First-principles data

When FeSbO4 (Cmmm) (+2.4% uniaxial strain along [010]) is calculated with r²SCAN, the Γ-point frequency of the computational cell's topmost phonon branch is 741.6 cm^-1, the max. atomic spin moment ms is 3.934 Bohr magnetons, the strain energy per atom is 4.651 meV per atom and the applied uniaxial stress (σ > 0 for tension) is 5.379 GPa.
When KFeBr4 (P4/mmm) is calculated with SevenNet-l3i5 (machine-learned potential), the Γ-point frequency of the computational cell's topmost phonon branch is 240.1 cm^-1.
We ran GGA-PBEsol on α-PbO2-type tin dioxide (Pbcn) and found that its Γ-point frequency of the computational cell's topmost phonon branch is 713.3 cm^-1.
When MnS2Zn (Cm) (-0.5% isotropic strain within the (001) plane) is calculated with GGA-PBE, the Γ-point frequency of the computational cell's topmost phonon branch is 318.7 cm^-1, the max. atomic spin moment ms is 3.881 Bohr magnetons, the strain energy per atom is 0.341 meV per atom and the average in-plane stress (tensile positive) is -0.535 GPa.
When cubic barium titanate (Pm-3m) is calculated with MACE-MPA-0 (machine-learned potential), the Γ-point frequency of the computational cell's topmost phonon branch is 716.2 cm^-1.
When NaLaZr2O6 (Pmma) (Pmma order with 67% unlike pairs) is calculated with SevenNet-0+D3(BJ) (machine-learned potential), the Γ-point frequency of the computational cell's topmost phonon branch is 772.1 cm^-1 and the total-energy difference E − E(ordered Imm2) is -5.338 meV per atom.
We ran GGA-PBEsol on manganese selenide (R-3m) (+2% isotropic strain within the (11-20) plane) and found that its Γ-point frequency of the computational cell's topmost phonon branch is 168.8 cm^-1, its max. atomic spin moment ms is 4.092 Bohr magnetons, its strain energy per atom is 6.152 meV per atom and its average in-plane stress (tensile positive) is 2.601 GPa.
We ran MACE-MPA-0 (machine-learned potential) on O7Pb3Sn2 (Cmcm) and found that its Γ-point frequency of the computational cell's topmost phonon branch is 671.8 cm^-1.
When an atomically thin sheet of zinc oxide is calculated with MACE-MPA-0 (machine-learned potential), the Γ-point frequency of the computational cell's topmost phonon branch is 516.5 cm^-1.
We ran r²SCAN on antifluorite lithium sulfide and found that its Γ-point frequency of the computational cell's topmost phonon branch is 511.7 cm^-1.
We ran SevenNet-l3i5 (machine-learned potential) on CsCl-type AuCd and found that its Γ-point frequency of the computational cell's topmost phonon branch is 98.14 cm^-1.
We ran GGA-PBEsol on BaO6SnSrZr (P4/nmm) and found that its Γ-point frequency of the computational cell's topmost phonon branch is 803.4 cm^-1 and its total-energy difference E − E(ordered F-43m) is -3.155 meV per atom.
When B2 AuMg is calculated with SevenNet-l3i5 (machine-learned potential), the Γ-point frequency of the computational cell's topmost phonon branch is 224.4 cm^-1.
When TiSiO4 (F-43m) is calculated with LDA, the Γ-point frequency of the computational cell's topmost phonon branch is 1163 cm^-1.
When Sc2O3 (C2/m) (on the lattice of In2O3) is calculated with r²SCAN, the Γ-point frequency of the computational cell's topmost phonon branch is 616.0 cm^-1.
We ran PET-OMAD-S (machine-learned potential) on HfO5W (Pmn2_1) and found that its Γ-point frequency of the computational cell's topmost phonon branch is 958.1 cm^-1.